Pb4GeS4Se (R3m)
functional: PBEsol
E_f: -0.48 eV per atom

Nb2Mn (I4/mmm)
functional: rMS-RPBEl
near-Fermi-level density of states (DOS, window half-width ≈ 0.2 eV): 0.508 states/eV per atom
Fermi-surface average of v_F: 5.834 10⁵ m/s